At the r2SCAN+rVV10 with HSE06 band edges level, a substitutional Sc impurity at the Mg site in wurtzite magnesium telluride shows a charge-state transition level (+1/0) referenced to the VBM of 2.45 eV and a charge-state transition level (+1/0) under the CBM of 0.92 eV.
According to r2SCAN with HSE06 band edges, a substitutional F impurity at the Se site in ZnAlPSe [R3m, #160] has a charge-state transition level (+1/-1) referenced to the VBM of 2.00 eV and a charge-state transition level (+1/-1) under the CBM of 0.92 eV.